Calculated properties

compound & symmetry & system & method & remark & result \\
\hline
gaseous Fe(hfac)2 & - & hfac: hexafluoroacetylacetonato & PBE0-D3(BJ) & - & E(triplet) − E(quintet) 75.0 kJ/mol \\
gas-phase dissociative electron attachment e⁻ + 1-C4H8 → CH3CHCHCH2⁻ + H & - & parent molecule: 1-butene & B2GP-PLYP-D3(BJ)//ωB97X-D3(BJ) & not checked against measurements & 0 K thermochemical limit for the reaction 3.05 eV \\
amorphous InGaZnO_x (In/Ga/Zn molar ratio 2/3/1) & - & H atom (neighbours Ga at 1.61 Å (which has 4 O), Zn at 1.74 Å (3 O); nearest O at 2.45 and 2.54 Å) at interstitial H (charge -1; as H on metal; nearest metals Ga at 1.6 Å, Zn at 1.7 Å, Ga at 2.5 Å, Ga at 3.0 Å and In at 3.0 Å) & DFT (r2SCAN) & such values missed their lab check, which had only other elements; a learned potential made the glass; usually not the lowest form at this charge; includes a lasting rearrangement of the glass & quadrupolar coupling C_Q(²H) 0.089 MHz; EFG asymmetry parameter η 0.07 \\
gaseous tert-butylhydrazine (tBuNHNH2) & - & C atom (bonded to 3 H and C; one of 3 alike), free gas-phase molecule & r2SCAN on r2SCAN+rVV10 geometries & - & initial-state Bader charge of C (no core hole) -0.02 e; Q$_{Bader}$ of C (final state, incl. core-hole charge) -1.09 e; initial-state C 1s CLS range over like atoms (max − min) 0.32 eV \\
gas-phase ion-pair formation e⁻ + InH2(NEt2) → InH2⁻ + NEt2⁺ (rearranged) + e⁻ & - & - & CCSD(T)//ωB97X-D3(BJ) & not checked against measurements & 0 K thermochemical limit for the reaction 6.49 eV \\
HCl attack on a GeF$_3$-OGe(OH)$_3$ cluster representing GeO$_2$ with Ge–O bond rupture in aqueous medium & - & 3 additional explicit water molecules, 1 M preassociated etchant, associative pathway & r2SCAN-D4/SMD//B3LYP-D4 & this method missed its lab check & free energy ΔG of the fourth reaction intermediate referenced to infinitely separated reactants (adduct, 25 °C) -35.1 kJ/mol; free energy of TS5 (Ge-O bond breaking) at 25 °C with respect to the separated reactants -22.3 kJ/mol; free energy of the product complex with respect to the isolated reactants at 25 °C -32.8 kJ/mol \\
gas-phase dissociative ionization e⁻ + n-C3F7I → CF3CF2CFI⁺ + F + 2 e⁻ & - & parent molecule: heptafluoro-1-iodopropane & B2GP-PLYP-D3(BJ)//ωB97X-D3(BJ) & this method's mean absolute error is over its lab check's limit & 0 K thermochemical limit for the reaction 13.21 eV \\
L21 Ni$_2$VGa & - & relaxed using the r2SCAN functional & PBEsol + Boltzmann transport with a constant relaxation time & the same calculation in r2SCAN missed its lab check on Hall coefficients for a constant mean free path; the lattice has imaginary phonons at 295 K in one or more functionals & ordinary Hall coefficient for ω$_{cτ}$ ≪ 1 at 295 K (R$_H$ < 0 for electrons) 0.947 ×10⁻¹⁰ m³/C \\
gaseous Ni(MeCp)(allyl)⁻ & - & doublet, anion of: (allyl)(methylcyclopentadienyl)nickel & ωB97X-D3(BJ) & - & zero-point vibrational energy 4.836 eV \\
single Ir atom adsorbed on Mo(110) & - & - & RPBE & the same calculation in r2SCAN+rVV10 missed its lab check on barriers & hopping barrier along the easiest diffusion direction 0.726 eV \\
amorphous InGaZnO_x (In/Ga/Zn molar ratio 1/3/6) & - & O atom (bonded to 3 Ga at 1.87 to 1.91 Å), melt-quench model no. 3, without defects & LAK on r2SCAN geometries & such values missed their lab check; a learned potential made the glass & nuclear quadrupole coupling constant C_Q of ¹⁷O 5.30 MHz \\
the gas-phase dissociative ionization e⁻ + RuI2(CO)2 → RuI(CO)2 + I⁺ + 2 e⁻ & - & - & ωB97M-V//ωB97X-D3(BJ) & not checked against measurements; includes a large, rough spin-orbit shift & 0 K thermochemical limit for the reaction 12.23 eV \\
initially bare anatase TiO2(101), after replacing 0.9 O per nm² by S & - & reaction O(surface) + H2S(g) → S(surface) + H2O(g), surface area of 1.16 nm² per cell & HSE06//r2SCAN+rVV10 & not checked against measurements & mean energy of reaction for building up this coverage from zero 0.23 eV \\
Ta impurity replacing Hf at the 180° DW on (010) in the polar o-phase (Pca2_1) of Hf$_{0.5}$Zr$_{0.5}$O$_2$ & - & Pbca-type DW (tetragonal-mode reversal, no polar-layer shift), alternating (001) cation planes, charge state +1, defect site (0, 0, 0) of the nonpolar parent, 53 Å² of DW per defect, DW migration with O crossing the cation plane & PBEsol on r2SCAN+rVV10 geometries & not checked against measurements & intrinsic domain-wall motion barrier (no defect) for the same wall area 0.729 eV \\
polar orthorhombic (Pca21) ZrO2 with N on 3.12% of the anion sites and H on 3.12% of the anion sites & - & stress-free, Zr32O60N2H2 cell, single domain, axis 1 the long one and 3 along the polarization as counted from fluorite & hybrid DFT (HSE06) & not checked against measurements & elastic stiffness constant C$_{44}$ 85 GPa; elastic stiffness constant C$_{55}$ 81 GPa; elastic stiffness constant C$_{66}$ 115 GPa \\
dissociation C$_5$H$_2$F$_6$O$_2$ ⇌ C$_5$HF$_6$O$_2$⁻ + H⁺ in water & - & ligand, in any protonation state: hexafluoroacetylacetonate & LC-ωPBE-D3(BJ)/SMD//B3LYP-D4 with no outer waters and a literature proton hydration energy & the same calculation in ωB97M-V/SMD missed its lab check; the method's mean absolute error on like measurements is 3.8 log units & pKa value at 25 °C 2.3 \\
gas-phase dissociative ionization e⁻ + GeCl2(NCMe) → GeCl(NCMe) + Cl⁺ + 2 e⁻ & - & NCMe: acetonitrile & ωB97M-V//ωB97X-D3(BJ) & not checked against measurements & 0 K thermochemical limit for the reaction 17.05 eV \\
a-SiO$_2$ (4.1 OH/nm²) & - & reaction O-H* + Ru(acac)3 → O-Ru(acac)2* + Hacac (Ru(acac)3 = tris(acetylacetonato)ruthenium) at a full inhibitor layer of (dimethylamino)trimethylsilane (bound by SiMe3(NMe2) + H* → SiC3H9* + C2H7N; 2.8 per nm²), A = 1.45 nm² per cell & r2SCAN+rVV10 & not checked against measurements; from a constrained structure, not a true saddle; one patch of a glass that a learned potential made; the slab has a lower form & apparent activation energy relative to the separated reactants 2.85 eV \\
Rh$_2$Si & Pnma & Si_Rh–V_Rh defect complex & PBEsol + transition-state theory with r2SCAN vibrations & the same calculation in r2SCAN missed its lab check on diffusion in compounds & base-10 logarithm of the b-axis defect diffusivity in cm²/s at 300 °C -11.8 \\
IrAl & Pm-3m & free-standing 4.02 nm thick (110) film, 19 atomic layers, 300 K, current along [001] & RPBE on rescaled r2SCAN geometries & not checked against measurements & ballistic conductance per unit width for a Fermi level shift of -0.2 eV 21.7 G₀/nm; ballistic conductance per unit width for a Fermi level shift of -0.1 eV 21.4 G₀/nm; ballistic conductance per unit width for a Fermi level shift of +0.1 eV 21.1 G₀/nm; ballistic conductance per unit width for a Fermi level shift of +0.2 eV 26.8 G₀/nm \\
gaseous Hf(OiPr)⁺ & - & singlet, cation of: isopropoxohafnium & r2SCAN-D4//ωB97X-D3(BJ) & - & ΔE(singlet → triplet) excluding zero-point energy 0.24 eV \\
amorphous InGaZnO_x (In/Ga/Zn molar ratio 1/3/2) & - & O atom (bonded to 1 In and 2 Ga; 3.51 Å from the defect) at interstitial H (charge +1; as a hydroxyl; nearest metals Ga at 2.5 Å, In at 2.6 Å, Zn at 2.7 Å, Ga at 2.9 Å and Ga at 3.3 Å) & DFT (r2SCAN) & not checked against measurements; a learned potential made the glass; without the cell's charged background, about 0.2 eV higher per unit of positive charge; with the core hole its sign may differ & initial-state O 1s core-level binding energy shift relative to the O average in the defect-free film -0.10 eV; initial-state chemical shift of the O 1s XPS binding energy from the same atom's defect-free value 0.64 eV \\
Hf(MeCp)2Me(OMe) adsorbed on 4H-SiC(0001), with one OH on each top Si atom & - & molecularly adsorbed at 0.56 per nm² & rev-vdW-DF2//r2SCAN+rVV10 & not checked against measurements; an idealized termination & ΔE$_{ads}$ (negative means binding) -0.63 eV \\
loss of one O atom from adsorbed CF$_2$O to the Ir(111) surface, leaving CF$_2$* and O* & - & - & harmonic transition-state theory on RPBE//rev-vdW-DF2 & the reactant is unbound in this method, so this means little & log10 of the rate constant of the forward reaction in s⁻¹ at 200 °C 5.3; log10 of the rate constant of the forward reaction in s⁻¹ at 300 °C 6.7; log10 of the rate constant of the forward reaction in s⁻¹ at 400 °C 7.7 \\